HgZn4S4Se [Imm2]
functional: HSEsol
computed direct band gap: 2.030 eV